Calculated properties

barium lanthanum tantalum oxide Ba$_{2}$LaTaO$_{6}$ (C2/m), (001) in-plane biaxial strain of +1% by GGA-PBEsol → d$_{max}$ from O to its first coordination shell 2.008 angstrom, perpendicular strain ε$_{⊥}$ along the (001) normal -1.028 %
Ni-Li-Al compound Ni$_{12}$LiAl$_{3}$ (P4/mmm) by PET-OMat-S (machine-learned potential) → elastic constant C$_{44}$ 119.7 GPa, ν$_{VRH}$ 0.309, longitudinal sound velocity v$_{l}$ (polycrystalline) 6.050 km s⁻¹, S-wave velocity of the polycrystalline material 3.178 km s⁻¹, elastic Debye temperature θ$_{D}$ 474.1 K
lead zinc selenide PbZnSe$_{2}$ (P-6m2) by r²SCAN (remark: doubtful: it includes the strain energy of another functional's geometry) → E$_{form}$ -0.52 eV atom⁻¹
erbium lanthanum manganese carbide ErLa$_{2}$Mn$_{8}$C$_{6}$ (Fmmm) by GGA-PBE → E$_{form}$ -0.10 eV atom⁻¹